Calculated properties

According to HSE, InAl3N4 (P63mc) has a volume of 11.5 Å3/atom. At the r2SCAN+rVV10 level, the (10-12) surface of GaSi2Se (P-3m1) shows a surface energy σ of 1.23 J m⁻². According to r²SCAN, the Zr-V-Al compound Zr2V3Al (P6_3/mmc) has a formation energy per atom of -0.15 eV per atom. According to r²SCAN, V4SiC3 (P6_3/mmc) has a formation energy per atom of -0.56 eV per atom.